DFT results

hexagonal ZrNi2Sn (P63/mmc) by PBEsol -> bulk modulus 162 GPa
trigonal Hf3Zr2S9Se (P3m1), neutral vacancy on the Zr sublattice (site 1 of 2), relative to the pure elements, supercell of 45 atoms by r2SCAN+rVV10 (remark: doubtful: it includes the strain energy of another functional's geometry) -> energy of formation 7.8 eV
Ag6TeO6 (R-3), (11-20) surface, 10.3 Å film by MACE-MPA-0 (machine-learned potential) -> γ_surf 0.5 J/m^2
PdNi4S8 (F-43m) by PBEsol (remark: without LO-TO splitting) -> highest optical phonon frequency at Γ 433 1/cm
trigonal Sn2PtS3Se3 (P3m1), P substitutional on Se (site 1 of 3), 1 of 12 replaced by rVV10 (remark: doubtful: it relaxed to a cell whose proportions differ from the given one's by over 8%) -> total magnetic moment per cell 0.552 Bohr magnetons, largest atomic spin magnetic moment 0.043 Bohr magnetons
monoclinic Co6Ga4Sn3Ge (C2) by PBEsol (remark: doubtful: it relaxed to a cell whose proportions differ from the given one's by over 8%) -> D(E) averaged from about 0.4 eV below to about 0.4 eV above EF 0.600 states/eV per atom, spin polarization near the Fermi level -3.30 %, largest atomic spin magnetic moment 0.419 Bohr magnetons, ΔH_mix relative to Co3Ga2Ge2 (Immm) and Co3Ga2Sn2 (Immm) 10.53 meV/atom
cubic Cd3PbS4 (Pm-3m) by SCAN+rVV10 -> D(E) averaged from about 0.4 eV below to about 0.4 eV above EF 0.105 states/eV per atom, ΔH_mix relative to PbS (Fm-3m) and CdS (Fm-3m) 59.53 meV/atom
Ba2ScSbO6 (Fm-3m), S substituting for O, 1 in 24 by r²SCAN -> ΔE_sub 4.2 eV
rhombohedral Ge3Si6C (R3m) by SevenNet-l3i5 (machine-learned potential) (remark: without LO-TO splitting) -> highest optical phonon frequency at Γ 685 1/cm
tetragonal SrMgIrGe2 (I-4m2) by MS1 -> D(E) averaged from about 0.4 eV below to about 0.4 eV above EF 0.545 states/eV per atom
orthorhombic IrGeP (Pmn21) by r2SCAN+SOC -> E_form -0.5 eV per atom
delafossite silver aluminum oxide (R-3m), Rh substitutional on Al, 1 of 13 replaced by r²SCAN -> a-axis lattice constant 2.893 Å, c 18.42 Å, mean distance between the dopant and its 6 nearest neighbours 2.032 Å, relative change in mean atomic volume 1.115 %
trigonal Ru3Co2Ni (P3m1), (11-20)-oriented surface, t_film = 6.6 Å by LDA -> WF 4.4 eV
Mn2Au9Ag (P4/mmm), neutral Mn-on-Au antisite (site 1 of 4), 24-atom cell, from the pure elements by r²SCAN (remark: not the ground state) -> energy of formation -0.6 eV
gadolinium titanate pyrochlore, Ta substitutional on Ti, 1 of 8 replaced by TASK -> calculated max. energy gap near EF 3.802 eV, calculated E_LUMO − E_HOMO 0.000 eV; vs experiment: undoped Gd2Ti2O7 (cubic pyrochlore, Fd-3m): band gap 3.5 eV
tetragonal LaTiSb2 (P4/nmm), (100)-oriented surface, t_film = 12.7 Å by r²SCAN -> D(E) averaged from about 0.2 eV below to about 0.2 eV above EF 0.923 states/eV per atom
monoclinic aluminium niobate (AlNbO4) (P2), P substitutional on O (site 4 of 6), 1 of 24 replaced by r²SCAN -> mean distance between the dopant and its 2 nearest neighbours 2.388 Å, relative change in mean atomic volume 9.248 %
tetragonal Hf3Pd12Ag (P4/mmm), neutral vacancy on the Pd sublattice (site 2 of 5), relative to the pure elements, supercell of 32 atoms by GAM (remark: doubtful: it includes the strain energy of another functional's geometry) -> energy of formation 1.4 eV
tetragonal PtAu2 (I4/mmm), Fe substitutional on Pt, 1 of 9 replaced by PBEsol (remark: doubtful) -> D(E) averaged from about 0.4 eV below to about 0.4 eV above EF 0.548 states/eV per atom, total magnetic moment per cell 3.615 Bohr magnetons
orthorhombic Au3Cu13 (Amm2), Pt substitutional on Au (next to 2 Au and 10 Cu), 1 of 6 replaced by r²SCAN -> a-axis lattice constant 7.283 Å, unit cell dimension b 7.418 Å, c 7.474 Å, mean distance between the dopant and its 12 nearest neighbours 2.634 Å, relative change in mean atomic volume -0.544 %
hexagonal TaNb3C2N2 (P-6m2), (11-20)-oriented surface, t_film = 6.0 Å by r²SCAN -> mean nearest-neighbour distance 2.070 Å, slab thickness between the outermost nuclei 4.507 Å, minimum atomic pair distance r_min 1.984 Å
trigonal Pt4PdCu7 (P-3m1) by PBEsol -> E_form -0.1 eV per atom
Nb2AlC MAX phase (P63/mmc), La substituting for Nb, 1 in 16 by HSE06 -> D(E) averaged from about 0.4 eV below to about 0.4 eV above EF 0.295 states/eV per atom
hexagonal LaIrZn (P-6m2) by GAM (remark: doubtful: it relaxed to a cell whose proportions differ from the given one's by over 8%) -> E_form -0.2 eV per atom